Calculated properties

Compound; Space group; Functional; K_0 [GPa]
Mg₄NiMn₃O₈; R3̄m, #166; r2SCAN+U; 168
Fe₃CoAs₄; P2₁/m, #11; r2SCAN; 110
Ti₇WCo₁₆Si₈; Fm3̄m, #225; r2SCAN; 222
LaPtAu; P6̄2m, #189; r2SCAN; 106
LiCuIn₂Te₄; P222₁, #17; r2SCAN+rVV10; 39
Fe3VN4; P-43m; PBEsol; 282
TlAgCd₆O₈; Fm3̄m, #225; r2SCAN; 143
LiTcN₂; R3m, #160; r2SCAN; 190
orthorhombic ZnSiN₂; -; r2SCAN; 214
VTcO₃; R3c, #161; r2SCAN; 211
FeCo₈Ir₃B₄; Pm, #6; r2SCAN; 252
NbMoO5F; Pm; r2SCAN+rVV10; 61
TiMnAs; P-62m; r2SCAN; 120
C6Te2F12; P21/c; r2SCAN+rVV10; 14
MgVN₂; P2/c, #13; r2SCAN; 194
Cr5O12; R-3; r2SCAN+U; 29